DFT results

Q: What does HSE06+D3(BJ) give for ordered VS₁.₅Se₀.₅ (P3m1)?
A: The net magnetic moment is 0.33 μB per atom.

Q: What does r2SCAN meta-GGA give for Cu₂FeAlO₄ (P-31m)?
A: The net magnetic moment is 0.62 μB per atom.

Task: estimate the WC result for MnFeGe₂ (P4/mmm) (on the lattice of MnFeSi2).
Answer: net magnetic moment 0.00 μB per atom

Q: What does HSE06 hybrid DFT give for Hf₄Ta₄MnFe₇ (P-43m)?
A: The net magnetic moment is 0.22 μB per atom.

Task: estimate the WC result for W₃Cr₃C₂N₄ (P3m1).
Answer: net magnetic moment 0.49 μB per atom

Task: estimate the HSE06 hybrid DFT result for ScPtCo₂ (P4/mmm).
Answer: net magnetic moment 0.72 μB per atom

Q: What does M06-SX give for CoSn (Pm-3m)?
A: The net magnetic moment is 0.61 μB per atom.

Task: estimate the TASK result for NaBaVF₆ (P312).
Answer: net magnetic moment 0.22 μB per atom

Task: estimate the HSE06 hybrid DFT result for Tl2CrFCl3 (Immm).
Answer: net magnetic moment 0.57 μB per atom

Task: estimate the r2SCAN meta-GGA result for UZr₂O₆ (C2/m).
Answer: net magnetic moment 0.22 μB per atom

Q: What does PBEsol+SOC give for SrCu₃O₄ (Cmmm)?
A: The net magnetic moment is 0.06 μB per atom.

Q: What does optB86b-vdW give for FePtPd₂ (P3m1) (spins tetrahedral)?
A: The net magnetic moment is 0.00 μB per atom.

Q: What does DFT-LDA give for LaFe₂Si (P6₃/mmc)?
A: The net magnetic moment is 0.59 μB per atom.

Q: What does LDA (VWN) give for D019 Fe₃Ga (P6₃/mmc) (spins parallel)?
A: The net magnetic moment is 1.52 μB per atom.

Task: estimate the HSE03 result for RuFeCoGa (P4₂/mmc).
Answer: net magnetic moment 1.24 μB per atom

Task: estimate the mBEEF result for gamma-manganese sulfide (remark: not the ground state).
Answer: net magnetic moment 2.50 μB per atom

Task: estimate the TM result for Pd₉NiAg₂ (P4/mmm) (-3% biaxial strain in the (001) plane) (remark: doubtful: the k-mesh, or the interpolation on it, may be too coarse).
Answer: net magnetic moment 0.14 μB per atom

Task: estimate the AM05 result for FeAg₂ZnO₄ (P2/m) (spins 120° spiral).
Answer: net magnetic moment 0.00 μB per atom

Task: estimate the PBEsol+SOC result for CaMnPH (P6₃mc) (on the lattice of CaZnPH).
Answer: net magnetic moment 1.01 μB per atom

Q: What does DFT (PBEsol) give for Rb₂NaMnH₆ (P-3m1)?
A: The net magnetic moment is 0.20 μB per atom.

Task: estimate the v2-sregTM result for LaNi₄Co (Cmmm).
Answer: net magnetic moment 0.47 μB per atom

Q: What does r2SCAN meta-GGA give for GdS₂ (gadolinium disulfide) (P2₁/c)?
A: The net magnetic moment is 2.33 μB per atom.

Task: estimate the HISS result for MgY₅Mn₃Ni₃ (Imm2) (on the lattice of MgSc5Mn3Ni3).
Answer: net magnetic moment 0.87 μB per atom

Q: What does HSE06 hybrid DFT give for VSn₃S₅Se₃ (Cm)?
A: The net magnetic moment is 0.08 μB per atom.

Q: What does DFT (PBEsol) give for MnAgCuAl (F-43m)?
A: The net magnetic moment is 0.90 μB per atom.

Q: What does r2SCAN+D3(BJ)-ATM give for W₃VS₆Se₂ (P3m1) (at 4 GPa)?
A: The net magnetic moment is 0.08 μB per atom.

Q: What does DFT-LDA give for FeCo₄Ga₃ (P4/mmm)?
A: The net magnetic moment is 0.64 μB per atom.

Task: estimate the AM05+SOC result for CsMnF6 (R-3m).
Answer: net magnetic moment 0.25 μB per atom

Q: What does MS1 give for Mo₂Co₄PtGeSi₄ (I4mm)?
A: The net magnetic moment is 0.31 μB per atom.

Q: What does BEEF-vdW give for MnMo (P4/nmm) (remark: not the ground state)?
A: The net magnetic moment is 0.72 μB per atom.

Task: estimate the DFT (PBEsol) result for ScTi₄Ga₅ (P4/mmm).
Answer: net magnetic moment 0.04 μB per atom

Task: estimate the DFT-LDA result for ordered MnGe₀.₅Sn₀.₅ (P4/mmm) (on the lattice of Mn2GeAl).
Answer: net magnetic moment 0.29 μB per atom